| Formula | Case | Method | Remark | Thermochemical threshold energy at 0 K [eV] |
|---|---|---|---|---|
| gas-phase dissociative ionization e⁻ + EtPO3H2 → CH3CH2PO2OH⁺ (rearranged) + H + 2 e⁻ | parent molecule: ethylphosphonic acid | B2GP-PLYP-D3(BJ)//ωB97X-D3(BJ) | not checked against measurements | 12.10 |